Ti2WMoSi4 [Pmm2], +3% biaxial strain in the (001) plane, other dimensions held by r²SCAN → computed band gap 0.00 eV
ZnGeO3 (zinc metagermanate) [R3c], on the lattice of ZnSnO3 by GGA-PBEsol (remark: doubtful: the gap is so narrow that the bands may be inverted) → average electron effective mass 0.13 m_0
NaPdSi2 (sodium palladium silicide) [Cmcm] by r²SCAN → DOS near EF (about ±0.2 eV) 0.438 states/eV per atom
Sn2GePb5 [Pmm2] by GGA-PBE → compression modulus 29 GPa
GeSn5N8 [F-43m], +1.5% uniaxial strain along [001] by r²SCAN → theoretical density 7.247 g/cm³, mean distance to the closest neighbouring atom 2.059 Å, minimum first-shell distance around Ge 1.974 Å, distance from Ge to its farthest first-shell neighbor 1.974 Å, average Poisson strain -0.451 %
SnGe6Pb [Pm], -2% biaxial strain in the (100) plane by GGA-PBE → strain energy Es 8.165 meV/atom, average in-plane normal stress (+ tensile, − compressive) -2.234 GPa
Cu2PbSnTe4 (copper lead tin telluride) [I-4], +2.4% biaxial strain in the (100) plane by GGA-PBEsol → computed band gap 0.00 eV
ZnTiO3 [C2/m] by LAK (remark: doubtful) → harmonic mean of the directional hole effective masses 1.290 m_0